Computed values

When the Va_{O}–H_{i} center in ordered Hf0.5Zr0.5O2 (Pc) (at an O site coordinated by 2 Hf and 2 Zr (mean distance 2.19 Å), magnetic moment 1 μB in charge state 0 and 0 μB in charge state -1, metastable configuration in charge state 0) is calculated with hybrid DFT (HSE06) (remark: one charge is never the lowest (negative U); one vibration describes it poorly; such barriers missed their lab check, and real ones can be far lower), the classical capture barrier from the configuration-coordinate curves (electron capture at charge 0) is 0.00 eV and the Marcus capture barrier (electron capture at charge 0) is 0.01 eV.
We ran HSE06 on r2SCAN geometries on a Ga atom (bonded to 4 O; 3.26 Å from the defect) at an O vacancy (charge 0; the missing O was bonded to 1 In and 2 Ga; nearest metals Ga at 1.5 Å, In at 1.6 Å, Ga at 2.6 Å, Ga at 3.3 Å and In at 3.4 Å) in amorphous indium gallium oxide with an atomic In:Ga ratio of 1:1 (remark: such values missed their lab check; a learned potential made the glass) and found that its quadrupole coupling C_Q of ⁷¹Ga is 16.7 MHz.
When gaseous Mo(NtBu)Me2 (name: (tert-butylimido)dimethylmolybdenum) is calculated with G0W0@ωB97X-D3(BJ)//ωB97X-D3(BJ) (remark: not checked against measurements), the binding energy of occupied level 7 (counted from the highest, with levels of like energy grouped) is 10.4 eV, the binding energy of occupied level 8 (counted from the highest, with levels of like energy grouped) is 10.6 eV, the binding energy of occupied level 9 (counted from the highest, with levels of like energy grouped) is 12.4 eV, the binding energy of occupied level 10 (counted from the highest, with levels of like energy grouped) is 12.6 eV, the binding energy of occupied level 11 (counted from the highest, with levels of like energy grouped) is 13.3 eV and the binding energy of occupied level 12 (counted from the highest, with levels of like energy grouped) is 13.4 eV.
When the reaction O-SiH2(NEt2)* + N2H4 → O-SiH2(NHNH2)* + HNEt2 (co-reactant's ligand exchange; following O-H* + SiH2(NEt2)2 → O-SiH2(NEt2)* + HNEt2; the grafted Si is bonded to one O of the surface) on α-cristobalite SiO2(101) with a single-silanol density of 4.9 nm⁻² (1.63 nm² supercell) is calculated with HSE06-D3(BJ)//r2SCAN+rVV10 with a ωB97M-V cluster correction (remark: not checked against measurements; the by-product is still bonded), the reaction energy (from the separated reactants to the adsorbed products, before desorption) is -0.07 eV and the desorption energy of the gaseous product is 0.21 eV.
When the Se_{Si}–Te_{Si} center in diamond cubic elemental silicon (Fd-3m) (total spin moment of 0 μB in the +2 charge state and 1 μB in the +1 charge state) is calculated with DFT (r2SCAN) (remark: such values missed their lab check), the relaxation energy (charge +2, from the geometry of charge +1) is 0.03 eV, the Huang Rhys factor (charge +2, from the geometry of charge +1) is 1.8, the effective phonon energy (charge +2, along the +2/+1 configuration coordinate) is 17 meV, the relaxation energy (charge +1, from the geometry of charge +2) is 0.03 eV, the Huang Rhys factor (charge +1, from the geometry of charge +2) is 1.8 and the effective phonon energy (charge +1, along the +2/+1 configuration coordinate) is 17 meV.
We ran ωB97M-V//ωB97X-D3(BJ) on the gas-phase dissociative ionization e⁻ + La(SiMe3)Cl2 → La(SiMe3)Cl⁺ (rearranged) + Cl + 2 e⁻ (remark: not checked against measurements) and found that its thermochemical threshold energy at 0 K is 10.65 eV.
When the surface step Rh(hfac)* + O* → Rh(CF3C(O)CC(CF3)O)* + OH* on Rh(100) (hfac: hexafluoroacetylacetonate) is calculated with rev-vdW-DF2 (remark: the barrier may be too low, as DFT didn't follow the whole path), the C-H distance in the transition state (breaking bond) is 1.61 Å, the H-O distance in the transition state (forming bond) is 1.09 Å, the magnitude of the transition state's imaginary frequency (rigid slab) is 303 cm-1, the net Bader charge on the adsorbate in the transition state is -1.53 e and the zero-point correction to the forward barrier is -0.11 eV.
When an O vacancy near the interface of amorphous Al2O3 on single-layer WSe2 (d = 5.5 Å from interface 2 into a-Al2O3, local coordination 3 × Al) is calculated with TASK (remark: one site in one model; includes a wider rearrangement of the stack; an unsure charge correction; a lower structure may be missing; the same calculation in HSE06 missed its lab check), the effective correlation energy U (charge +1) is -0.26 eV.
We ran hybrid DFT (HSE06) on V_O–N complex near the a-HfO2/a-SiO2 interface (depth in a-HfO2 = 2.7 Å, relative to interface 1) (remark: one site in one model; the passivant doesn't stay bonded at the defect) and found that its net spin moment (charge state +5) is 0.00 μB, its length of the N atom's shortest bond, to O (charge state +5) is 1.239 Å and its intrinsic atomic orbital (IAO) charge of the N atom (charge state +5) is 0.34 e.
We ran transition-state theory on HSE06-D3(BJ)//r2SCAN+rVV10 on the reaction OH* + H2S → SH* + H2O (surface group's replacement) on hydroxylated (110) face of rutile SnO2 with 4.7 terminal OH and 4.7 bridging OH per nm² (1.29 nm² surface cell) (remark: not checked against measurements; sensitive to the slab's thickness) and found that its log10 of the rate constant of crossing the barrier in s⁻¹ (from the adsorbed state, 300 °C) is 1.1 and its log10 of the rate constant of crossing the barrier in s⁻¹ (from the adsorbed state, 400 °C) is 2.7.
We ran LAK on r2SCAN geometries on an O atom (bonded to 3 In and 1 Ga at 1.98 to 2.50 Å) in amorphous indium gallium oxide with an atomic In:Ga ratio of 1:2 (quenched sample no. 7, free of defects) (remark: such values missed their lab check; a learned potential made the glass) and found that its quadrupole coupling C_Q of ¹⁷O is 3.73 MHz.
When Os migration by the vacancy mechanism in Ni2Si (Pnma) (on Ni's site, paired with a vacancy of Ni, axes b < a < c, rich limits set by the pure elements or spontaneous vacancies, ignoring other compounds) is calculated with optB86b-vdW on r2SCAN geometries (remark: the same calculation in r2SCAN missed its lab check; diffusion in real samples may be far faster), the activation energy of diffusion with equilibrium vacancies (Ni-rich) is 2.67 eV and the activation energy of diffusion with equilibrium vacancies (Si-rich) is 1.86 eV.